First-principles data

| crystal | space group | case | functional | remark | result |
|---|---|---|---|---|---|
| hydroxylated m-HfO2(001) slab with 7.6 bridge-bonded OH per nm² of surface | - | surface O atom (bonded to 2 Hf, and to N of the adsorbate; accepting an H bond from O; 0.2 Å below the adsorbate-free surface's top heavy atom) beside reacted NF3 (split into NO (with O from the slab, on O) and 3 × F (on Hf)), coverage 0.95 per nm² | r2SCAN on r2SCAN+rVV10 geometries | other products may be lower; less sure, as electrons probably drifted into a level that the hole pulls down | Bader atomic charge q(O) in the core-hole final state, hole charge counted -0.60 e |
| adsorbate-free Ru(0001) | - | O atom (bonded to C and Si) of intact adsorbed (3-aminopropyl)triethoxysilane, coverage 0.63 per nm² | r2SCAN on r2SCAN+rVV10 geometries | - | Bader charge on O in the ground state -1.40 e |
| β-Ga2O3 (010) surface without adsorbates | - | surface O atom (bonded to 3 Ga; level with the adsorbate-free surface's top heavy atom) beside reacted Si2Cl6 (split into Cl4Si2 (on O) and 2 × Cl (on Ga)), coverage 0.73 per nm² | r2SCAN on r2SCAN+rVV10 geometries | the surface is metastable, as it has a lower form; other products may be lower | Bader charge on O in the ground state -1.25 e; Bader atomic charge q(O) in the core-hole final state, hole charge counted -0.77 e |
| siloxane-bridged bare (0001) termination of α-quartz SiO2 | - | O atom (bonded to C and Al, and to Si of the surface) of intact adsorbed AlMe2(OiPr), coverage 0.70 per nm² | r2SCAN on r2SCAN+rVV10 geometries | - | Bader charge on O in the ground state -1.43 e; Bader atomic charge q(O) in the core-hole final state, hole charge counted -0.83 e; gain in QTAIM electron population of the adsorbate due to the core hole (exaggerates the charge transfer) 0.13 |
| bixbyite In2O3 | Ia-3 | Ga on In's site next to N on O's site, charge +1, on the In site with 6 O at 2.13 to 2.23 Å | r2SCAN meta-GGA | - | Bader charge of one O atom 1.8 Å from the defect center -0.93 e; Bader charge of one O atom 2.4 Å from the defect center -1.29 e; 2-atom average of the O net atomic charge (Bader) at 2.5 Å from the defect center -1.29 e; Bader charge of one O atom 2.7 Å from the defect center -1.28 e; Bader charge of one In atom 3.0 Å from the defect center 1.88 e; 2-atom average of the In net atomic charge (Bader) at 3.1 Å from the defect center 1.89 e |
| hydroxylated (0001) slab of hexagonal La2O3 (OH coverage: 10.0 nm⁻²) | - | surface O atom (bonded to H and 2 La, and to Zn of the adsorbate; level with the adsorbate-free surface's top heavy atom; one of 3 alike) beside the adsorbed product of the step O-H* + ZnEt2 → O-ZnEt* + C2H6, coverage 0.83 per nm² | r2SCAN on r2SCAN+rVV10 geometries | one of several forms of this termination; the surface is metastable, as it has a lower form; the product may have lower forms; a little less sure, as it converged slowly | Bader atomic charge q(O) in the core-hole final state, hole charge counted -0.83 e |
| alpha-alumina | - | Hf(Al)–C(Al) center, charge +2 | r2SCAN meta-GGA | - | 3-atom average of the O net atomic charge (Bader) at 1.8 Å from the defect center -1.52 e; 3-atom average of the O net atomic charge (Bader) at 2.1 Å from the defect center -1.37 e; 2-atom average of the Al net atomic charge (Bader) at 3.2 Å from the defect center 2.51 e; 3-atom average of the O net atomic charge (Bader) at 3.3 Å from the defect center -1.57 e; 3-atom average of the Al net atomic charge (Bader) at 3.8 Å from the defect center 2.51 e; 3-atom average of the O net atomic charge (Bader) at 4.2 Å from the defect center -1.67 e |
| 4H-SiC(0001) with each outermost Si capped by one OH | - | surface O atom (bonded to H and Si, and to Al of the adsorbate; donating an H bond to O; 0.1 Å above the adsorbate-free surface's top heavy atom) beside intact adsorbed AlMe3, coverage 1.02 per nm² | r2SCAN on r2SCAN+rVV10 geometries | an idealized termination | Bader charge on O in the ground state -1.57 e; Bader atomic charge q(O) in the core-hole final state, hole charge counted -1.15 e |
| ZnO(10-10) (wurtzite, clean surface) | - | O atom (bonded to H and C, and to Zn of the surface; donating an H bond to O) of intact adsorbed MeOH, coverage 0.75 per nm² | r2SCAN on r2SCAN+rVV10 geometries | - | Bader charge on O in the ground state -1.24 e; Bader atomic charge q(O) in the core-hole final state, hole charge counted -0.76 e; gain in QTAIM electron population of the adsorbate due to the core hole (exaggerates the charge transfer) 0.22 |
| hafnon (hafnium silicate) | - | H(i)–Al(Si) center, charge 0 | r2SCAN meta-GGA | - | Bader charge of one O atom 0.9 Å from the defect center -1.43 e; Bader charge of one O atom 1.9 Å from the defect center -1.43 e; Bader charge of one O atom 2.1 Å from the defect center -1.43 e; q_Bader(O) for one atom 2.6 Å from the defect center (lower of 2 distinct values at this distance) -1.50 e; Bader charge on a single O atom at 2.6 Å from the defect centre, the higher of 2 distinct values there -1.43 e; Bader charge of one O atom 2.7 Å from the defect center -1.48 e |
| bare anatase TiO2(101) | - | surface O atom (bonded to 3 Ti, and to Mo of the adsorbate; 0.1 Å below the adsorbate-free surface's top heavy atom) beside intact adsorbed MoF6, coverage 0.86 per nm² | r2SCAN on r2SCAN+rVV10 geometries | at best metastable, as a reacted form is lower | Bader charge on O in the ground state -1.18 e; Bader atomic charge q(O) in the core-hole final state, hole charge counted -0.78 e |
| HfZrO4 | Pc | C on O's site next to Ti on Hf's site, polar orthorhombic phase, Hf and Zr in alternate (001) planes, charge -2, on the O site with 2 Hf at 2.12 to 2.24 Å and 2 Zr at 2.15 to 2.26 Å | r2SCAN meta-GGA | - | Bader charge of one O atom 3.0 Å from the defect center -1.32 e; 2-atom average of the O net atomic charge (Bader) at 3.3 Å from the defect center -1.31 e; 2-atom average of the O net atomic charge (Bader) at 3.4 Å from the defect center -1.33 e; Bader charge of one O atom 3.6 Å from the defect center -1.34 e; Bader charge of one O atom 4.9 Å from the defect center -1.33 e |
| rhombohedral perovskite lanthanum aluminate | - | H(i)–Vac(O) center, charge +1 | r2SCAN meta-GGA | the H fills the vacancy | 2-atom average of the O net atomic charge (Bader) at 3.8 Å from the defect center -1.57 e |
| monoclinic zirconia | - | Al(Zr)–Al(Zr) center, charge -2 | r2SCAN meta-GGA | - | q_Bader(O) for one atom 2.9 Å from the defect center (lower of 2 distinct values at this distance) -1.45 e; Bader charge on a single O atom at 2.9 Å from the defect centre, the higher of 2 distinct values there -1.37 e; Bader charge of one O atom 3.0 Å from the defect center -1.42 e; Bader charge of one O atom 3.4 Å from the defect center -1.30 e; q_Bader(O) at 3.8 Å from the defect centre (mean of 2 atoms, lower-valued of 2 distinct sets there) -1.44 e; Bader charge on a single O atom at 3.8 Å from the defect centre, the higher of 2 distinct values there -1.38 e |
| bare zinc-blende ZnS(110) | - | O atom (bonded to C, and to Zn of the surface) of intact adsorbed acetic acid, coverage 0.82 per nm² | r2SCAN on r2SCAN+rVV10 geometries | - | Bader charge on O in the ground state -1.25 e; Bader atomic charge q(O) in the core-hole final state, hole charge counted -0.73 e; gain in QTAIM electron population of the adsorbate due to the core hole (exaggerates the charge transfer) 0.16 |
| a-InGaZnO4 with OH coverage of 6.9 nm⁻² | - | surface O atom (bonded to 2 Ga, and to Ta of the adsorbate; 1.5 Å below the adsorbate-free surface's top heavy atom) beside the adsorbed product of the step O-Ta(NtBu)(NEt2)2* + H2O → O-Ta(NtBu)(NEt2)(OH)* + HNEt2 (earlier: Ta(NtBu)(NEt2)3 binds at O-H and loses NEt2 as HNEt2), coverage 0.86 per nm² | r2SCAN on r2SCAN+rVV10 geometries | one small patch, and a learned potential made the glass; the surface is metastable, as it has a lower form; the product may have lower forms | Bader charge on O in the ground state -1.30 e; Bader atomic charge q(O) in the core-hole final state, hole charge counted -0.79 e |
| W(110)–monoclinic HfO2(010)–W(110) junction with O added at an areal density of 5.6 nm⁻² | - | O atom (bonded to 2 W at 2.08 to 2.23 Å, 1 Hf at 2.17 Å and 1 La at 2.79 Å; bonded to the added La; 1.7 Å into the monoclinic HfO2(010) from the electrode's outer plane) at La on Hf's site (2.7 Å into the monoclinic HfO2(010) from the electrode's outer plane) in a stack | r2SCAN meta-GGA | one small model of the interface; includes a wider rearrangement of the stack; atoms move off their sites | Bader charge on O in the ground state -1.29 e; electron gain on the core-hole atom in bands within about 1 eV of the Fermi level -0.03 |
| bare (10-10) face of GaN | - | O atom (bonded to C) of intact adsorbed CO, coverage 1.01 per nm² | r2SCAN on r2SCAN+rVV10 geometries | - | Bader charge on O in the ground state -1.14 e; Bader atomic charge q(O) in the core-hole final state, hole charge counted -0.68 e; gain in QTAIM electron population of the adsorbate due to the core hole (exaggerates the charge transfer) 0.68 |
| Si(100)-(2×1):H,OH with one of each on every dimer and all OH along the same edge of the row | - | surface O atom (bonded to Si, and to Mo of the adsorbate; 0.1 Å above the adsorbate-free surface's top heavy atom) beside reacted Mo(NtBu)2(NMe2)2 (turned into C12H31MoN4 (with H from the slab, on O)), coverage 0.42 per nm² | r2SCAN on r2SCAN+rVV10 geometries | the surface is metastable, as it has a lower form; other products may be lower | Bader charge on O in the ground state -1.46 e; Bader atomic charge q(O) in the core-hole final state, hole charge counted -0.89 e |